Calculated properties

According to HSE12s, a neutral vacancy on the Pt sublattice (V_{Pt}) in Pd3Pt3Ti2 (space group P63/mmc, No. 194) (48-atom cell) has an average DOS within approximately ±0.4 eV of the Fermi level of 0.204 states/eV per atom.
At the GAM level, GaIn3Se4 (space group Pm-3m, No. 221) shows a volume of 27.5 Å³/atom.
At the mBEEF level, a P dopant on a Se site (P_{Se}) (site 2 of 9) in a sheet of Sn4HfSSe9 (1 in 18) shows a largest single-site spin moment (m_max) of 0.239 μ_B.
According to OFR2, a neutral As interstitial in MnTi3C2As2 (space group P3m1) (32-atom cell) has an average DOS within approximately ±0.4 eV of the Fermi level of 0.428 states/eV per atom, a spin polarisation of the electronic states near the Fermi level of -5.21 %, a net spin magnetisation per cell of 6.823 μ_B and a largest single-site spin moment (m_max) of 2.201 μ_B.
According to SG4, InCs2Cl5 (space group I4mm, No. 107) has a Hill-averaged shear modulus GH of 3.58 GPa, a VRH-averaged elastic modulus E of 9.33 GPa, a second-order elastic constant C11 of 12.28 GPa, a second-order elastic constant C12 of 5.06 GPa, a second-order elastic constant C13 of 5.98 GPa and a second-order elastic constant C33 of 12.25 GPa.
According to PET-OMAD-S (machine-learned potential), Hf3Sc2YC5N (space group P1, No. 1) has a Hill-averaged shear modulus GH of 123.0 GPa, a VRH-averaged elastic modulus E of 303.0 GPa, a Γ-point frequency of the computational cell's topmost phonon branch of 625.1 cm^-1, an E_mix (ref. YSc2Hf3N6 and YSc2Hf3C6, both C2/m) of -32.95 meV per atom, a Poisson's ratio (Voigt–Reuss–Hill average) of 0.232 and a vL (polycrystal) of 6.399 km s⁻¹.
According to DFT-HSE06, BaSrPtZn (space group R3m) (remark: doubtful: it includes the strain energy of another functional's geometry) has an enthalpy of formation of -0.62 eV per atom.
According to revTPSS, a Re dopant on a Nb site (Re_{Nb}) in monoclinic aluminum niobate (1 in 6) has a theoretical energy of the lowest unoccupied state relative to the highest occupied state of 0.795 eV.
At the DFT-r2SCAN level, IrLaSr (space group P3m1, No. 156) shows an average DOS within approximately ±0.4 eV of the Fermi level of 0.511 states/eV per atom.
At the DFT (LDA) level, the (010) face of Rh2Ta (space group Cmmm, No. 65) (11.9 Å film) (remark: doubtful: it includes the strain energy of another functional's geometry) shows a surface formation energy of 3.09 J/m².
At the DFT (LDA) level, a neutral F interstitial (F_{i}) in Zn3HgCd3S7 (space group R3m, No. 160) (42-atom cell, from the pure elements) (remark: doubtful: it includes the strain energy of another functional's geometry) shows an energy of formation of -2.02 eV.
According to sX-LDA, the (110) face of β-sodium borohydride (space group P42/nmc, No. 137) (9.0 Å film) has an E_vac − E_CBM of 1.03 eV.
According to PBEsol+D3(BJ), a sheet of 2H-SnS2 (space group P-3m1) (1 layer) has a theoretical bandgap energy of 1.56 eV. Measurements on SnS2 (P-3m1) find a band gap of 2.27 eV (monolayer).
According to r²SCAN+SOC, an Au dopant on a Ni site (Au_{Ni}) in L12 Ni3Ge (4.17% Au) has an average DOS within approximately ±0.4 eV of the Fermi level of 0.589 states/eV per atom.
According to DFT-PBEsol, a Hg dopant on an Al site (Hg_{Al}) (site 4 of 4) in Al4N2PAs (space group R3m, No. 160) (1 in 16) has an average DOS within approximately ±0.4 eV of the Fermi level of 0.111 states/eV per atom.
At the HISS level, a Zr dopant on a Ti site (Zr_{Ti}) in CuNiWTi (space group P4mm, No. 99) (25% Zr) (remark: doubtful: the cells may differ in a second way, such as a distortion that only some of them made, so their differences needn't come from the stated change) shows an average DOS within approximately ±0.4 eV of the Fermi level of 0.433 states/eV per atom, a spin polarisation of the electronic states near the Fermi level of 8.95 %, a net spin magnetisation per cell of 5.415 μ_B and a largest single-site spin moment (m_max) of 0.893 μ_B.
According to optB88-vdW, SnGe11 (space group P-4m2, No. 115) (remark: doubtful: the k-points may have missed a band edge, or a crossing of bands) has a theoretical energy of the lowest unoccupied state relative to the highest occupied state of 0.101 eV.
According to EAM (force field), Mo2Ti (space group I4/mmm, No. 139) has a lowest optical phonon frequency at Γ (imaginary shown as negative) of 177.9 cm^-1.
According to DFT-PBEsol, the (0001) face of Co3Ta (space group P63/mmc, No. 194) (8.2 Å film) has an electron work function of 4.99 eV.
At the PBE0 level, a neutral P vacancy (site 3 of 3) in Ga4P3Sb (space group P3m1) (32-atom cell) shows a theoretical largest energy gap near the Fermi level of 0.323 eV and a theoretical energy of the lowest unoccupied state relative to the highest occupied state of 0.000 eV.
According to DFT-r2SCAN, a neutral La vacancy (3-fold site) in LaB2C (space group R-3m) (48-atom cell, from the pure elements) has an energy of formation of 5.07 eV.
At the DFT-PBEsol level, AlCu5Ni2Pt2 (space group C2, No. 5) shows an average DOS within approximately ±0.2 eV of the Fermi level of 0.546 states/eV per atom, a Hill-averaged shear modulus GH of 64.45 GPa, a VRH-averaged elastic modulus E of 174.4 GPa, a Poisson's ratio (Voigt–Reuss–Hill average) of 0.353, a vL (polycrystal) of 4.945 km s⁻¹ and a polycrystalline transverse sound velocity of 2.357 km s⁻¹.
According to optB88-vdW, Ti6ZrN7 (space group I4/mmm, No. 139) has an average DOS within approximately ±0.4 eV of the Fermi level of 0.437 states/eV per atom.
At the r²SCAN+rVV10 level, a Ru dopant on a Sb site (Ru_{Sb}) (site 2 of 2) in GST124 (space group R3m, No. 160) (1 in 8) shows a theoretical largest energy gap near the Fermi level of 0.215 eV and a theoretical energy of the lowest unoccupied state relative to the highest occupied state of 0.000 eV.